Calculated properties

r2SCAN+U predicts that trigonal BaMnSnF$_{6}$ (space group No. 143) has a hole effective mass m$_{h}$* in the (001) plane of 29 m_e and a hole effective mass along c of 30 m_e. r2SCAN+U gives BaCuZn2F8 (space group P-1) an average Bader volume of Ba of 25.1 Å3, an average Bader volume of Cu of 9.2 Å3, an average Bader volume of Zn of 10.3 Å3 and an average Bader volume of F of 14.6 Å3. DFT-r2SCAN predicts that tetragonal Hf$_{2}$CrNi$_{9}$ (space group No. 123) has a total DOS at the Fermi energy calculated with SOC of 0.59 per eV per atom and a SOC-corrected cohesive energy of 5.01 eV per atom. DFT-r2SCAN gives orthorhombic LaSnGe (space group No. 63) a B$_{0}$ of 64 GPa. r2SCAN+rVV10 gives monoclinic C$_{10}$H$_{14}$CuIS$_{2}$ (space group No. 12) a 5p-projected electron count per I site in the occupied bands of 5.6 and a centre of gravity of the occupied I 5p states with respect to the top of the valence band of -2.06 eV. DFT-r2SCAN gives tetragonal MgIr$_{4}$Zn$_{2}$Sn (space group No. 123) a bare plasma frequency ω$_{pl}$ of 6.44 eV, an RMS Fermi velocity of 9.99 ×10⁵ m/s, a λ × ρ$_{0}$ of 12.0 ×10⁻¹⁶ Ω m², a lowest plasma frequency ω$_{p}$ of 6.15 eV, a plasma frequency along the direction where it is highest of 6.58 eV and a ρλ product along the best axis of 11.4 ×10⁻¹⁶ Ω m². r2SCAN+U gives triclinic Mg$_{7}$FeSi$_{4}$O$_{16}$ (space group No. 2) a local magnetic moment on Fe of 3.48 Bohr magnetons. DFT-r2SCAN predicts that cubic SmZn (space group No. 221) has a ⟨q$_{Bader}$⟩(Sm) of 1.19 e and a ⟨q$_{Bader}$⟩(Zn) of -1.19 e.